[PBEsol] Hg₂Se₂SnTe (space group P3m1, no. 156), P = 1.5 GPa (remark: doubtful): D(E) averaged from about 0.2 eV below to about 0.2 eV above EF = 0.227 states/eV per atom
[PBE] α′-Ag3In (space group Pm-3m), at 5 GPa (remark: doubtful): D(E) averaged from about 0.2 eV below to about 0.2 eV above EF = 0.300 states/eV per atom
[r²SCAN] Se₄SnW (space group P6̄m2, no. 187): D(E) averaged from about 0.2 eV below to about 0.2 eV above EF = 0.262 states/eV per atom
[RPBE] CoFeO₄, free-standing 2D crystal, biaxial in-plane strain ε = +2%: D(E) averaged from about 0.2 eV below to about 0.2 eV above EF = 0.645 states/eV per atom, near-EF spin polarization = -48.38 %, largest local spin magnetic moment μ_spin = 1.892 μB
[PBEsol] L12 Fe3Ni (space group Pm-3m): D(E) averaged from about 0.2 eV below to about 0.2 eV above EF = 1.416 states/eV per atom, ⟨vF⟩ = 2.594 10⁵ m/s, near-EF spin polarization = 16.18 %, Hill shear modulus = 99.07 GPa, E_Hill = 251.4 GPa, single-crystal elastic constant C11 = 249.8 GPa
[RPBE] HfN₄Sc₃ (space group Pm3̄m, no. 221), +3% strain applied along the [001] axis: D(E) averaged from about 0.2 eV below to about 0.2 eV above EF = 0.153 states/eV per atom, energy relative to the unstrained structure = 10.11 meV/atom, longitudinal stress in uniaxial tension (+) or compression (−) = 9.027 GPa
[LDA] VTaCSi (space group R3m): D(E) averaged from about 0.2 eV below to about 0.2 eV above EF = 0.866 states/eV per atom, ⟨vF⟩ = 3.592 10⁵ m/s
[rev-vdW-DF2] MoPtS4 (space group P-6m2): D(E) averaged from about 0.2 eV below to about 0.2 eV above EF = 0.510 states/eV per atom
[r2SCAN+D4] LaSi (space group Cmcm): D(E) averaged from about 0.2 eV below to about 0.2 eV above EF = 0.819 states/eV per atom, ⟨vF⟩ = 3.287 10⁵ m/s
[revPBE] Al₄NiPtRu₂ (space group P4/mmm, no. 123): D(E) averaged from about 0.2 eV below to about 0.2 eV above EF = 0.274 states/eV per atom
[optB88-vdW] AgCoCu₆ (space group P4/mmm, no. 123) (remark: doubtful): D(E) averaged from about 0.2 eV below to about 0.2 eV above EF = 0.475 states/eV per atom, near-EF spin polarization = -47.88 %
[PBE] CuGe₃Te₄ (space group Cmmm, no. 65), +0.8% strain applied along the [001] axis: D(E) averaged from about 0.2 eV below to about 0.2 eV above EF = 0.432 states/eV per atom, energy relative to the unstrained structure = 0.295 meV/atom, longitudinal stress in uniaxial tension (+) or compression (−) = 0.554 GPa
[PBE] cubic perovskite CaMoO₃, P = 2 GPa (remark: doubtful): D(E) averaged from about 0.2 eV below to about 0.2 eV above EF = 0.339 states/eV per atom
[LDA] PdIrSi2 (space group P21/m): D(E) averaged from about 0.2 eV below to about 0.2 eV above EF = 0.245 states/eV per atom
[MS2] W2MoC3 (space group P-6m2): D(E) averaged from about 0.2 eV below to about 0.2 eV above EF = 0.169 states/eV per atom
[PBEsol] Al₄Cu₄PdSn (space group Cm, no. 8), under biaxial strain of +1.5% in the (001) plane (remark: doubtful: the k-mesh, or the interpolation on it, may be too coarse): D(E) averaged from about 0.2 eV below to about 0.2 eV above EF = 0.247 states/eV per atom
[PBEsol] AlIn (space group R3̄m, no. 166): D(E) averaged from about 0.2 eV below to about 0.2 eV above EF = 0.449 states/eV per atom, ⟨vF⟩ = 13.43 10⁵ m/s, Hill shear modulus = 6.41 GPa, E_Hill = 18.52 GPa, isotropic Poisson ratio (VRH) = 0.444, isotropic aggregate VP = 3.381 km/s
[vdW-DF-C09] Mo₃TaTi₂ (space group Cmmm, no. 65): D(E) averaged from about 0.2 eV below to about 0.2 eV above EF = 1.074 states/eV per atom
[PBEsol] PdSn (space group Pnma, no. 62): D(E) averaged from about 0.2 eV below to about 0.2 eV above EF = 0.239 states/eV per atom
[r²SCAN] MnSe₃Sn (space group R3, no. 146), spin polarization neglected: D(E) averaged from about 0.2 eV below to about 0.2 eV above EF = 0.462 states/eV per atom
[PBEsol] RuW (space group P4/mmm, no. 123), in the NbRu lattice: D(E) averaged from about 0.2 eV below to about 0.2 eV above EF = 1.447 states/eV per atom, ⟨vF⟩ = 3.954 10⁵ m/s, single-crystal elastic constant C11 = 192.5 GPa, single-crystal elastic constant C12 = 256.1 GPa, single-crystal elastic constant C13 = 279.4 GPa, single-crystal elastic constant C33 = 264.4 GPa
[PBE] Fe₂MnPd₃ (space group Pmmm, no. 47): D(E) averaged from about 0.2 eV below to about 0.2 eV above EF = 0.597 states/eV per atom, near-EF spin polarization = -55.23 %, largest local spin magnetic moment μ_spin = 3.689 μB
[LDA] tetragonal molybdenum digermanide, under biaxial strain of +0.5% in the (001) plane: D(E) averaged from about 0.2 eV below to about 0.2 eV above EF = 0.273 states/eV per atom, ⟨vF⟩ = 3.867 10⁵ m/s
[LDA] A15 GeMo₃: D(E) averaged from about 0.2 eV below to about 0.2 eV above EF = 0.462 states/eV per atom